First-principles data

Compound; Symmetry; Case; Theory; Remark; Result
ZrCuGe; Pnma; (100) surface, ending in Zr over Cu; DFT-r2SCAN; -; vertical relaxation of surface zirconium (negative towards the centre of the slab) -0.29 Å
YAl3N4; Cm, #8; N self-interstitial; r2SCAN with HSE06 band edges; -; free-to-bound emission linewidth at 300 K (hole capture in charge state -1) 0.59 eV
Ni0.625Co0.375O; Fm-3m; random alloy; r2SCAN+U; -; average volume per atom 9.3 Å3/atom
Ba4Nb0.5Ta1.5O9; P63/m, #176; random substitutional alloy; DFT-r2SCAN; -; "energy of mixing -0.1 meV atom⁻¹; solid-solution interaction parameter W -0.006 eV per shared site; density ρ 6.32 g cm⁻³; V/V_Vegard − 1 -0.1 %"
MgCuP; Pnma; -; r2SCAN with HSE06 band edges; -; "p-type doping limit above the VBM -0.99 eV; E_C − E_F at the n-type dopability limit 0.04 eV"
Si; -; S–vacancy pair moving on the Si sublattice, singly positive, unpaired electrons: 1; DFT-r2SCAN; The lowest form's or the saddle's largest moves, in the smaller cell and then in HSE06, add up to over 0.8 Å, so HSE06's value is less sure; "E_m (3D) 2.08 eV; max. E_TS over solute jumps 1.83 eV"
SrZn2(AsO4)2; P21/c, #14; Zn-site vacancy, on the 4e position, fractional coordinates 0.43, 0.07, 0.72; DFT-HSE06; further charges may be stable; "charge-state transition level (2+/0) referenced to the VBM 1.18 eV; charge-state transition level (2+/0) under the CBM 3.89 eV; charge-state transition level (0/2-) referenced to the VBM 2.06 eV; charge-state transition level (0/2-) under the CBM 3.02 eV"
BeAlSiO4(OH); P21/c, #14; (010) surface, outermost layer BeOH, subsurface O; DFT-r2SCAN; -; "vertical relaxation of surface beryllium (negative towards the centre of the slab) -0.33 Å; vertical relaxation of surface oxygen (negative towards the centre of the slab) -0.06 Å; vertical relaxation of surface hydrogen (negative towards the centre of the slab) -0.04 Å"
(110)-oriented CoSF surface; P2/m, #10; outermost layer F, subsurface S; DFT-r2SCAN; -; vertical relaxation of surface fluorine (negative towards the centre of the slab) -0.20 Å
wurtzite-derived ZnSiN2; -; Zn on the Si site; r2SCAN with HSE06 band edges; further charges may be stable; "unpaired-electron count n_unp at a net charge of +3 1; unpaired-electron count n_unp at a net charge of +2 0.00; unpaired-electron count n_unp at a net charge of 0 2; unpaired-electron count n_unp at a net charge of -1 1; unpaired-electron count n_unp at a net charge of -2 0.00"
(110)-oriented Fe2MoAl surface; Fm-3m, #225; outermost layer Fe2MoAl, subsurface Fe2MoAl; DFT-r2SCAN; -; site-projected magnetic moment of the outermost Fe atoms 2.71 μ_B
ordered Cd0.2Zn0.8O; I-4m2, #119; Li-on-Zn substitution, on the 4e position, fractional coordinates 0, 0, 0.2; r2SCAN with HSE06 band edges; further charges may be stable; "unpaired-electron count n_unp at a net charge of 0 1; unpaired-electron count n_unp at a net charge of -1 0.00"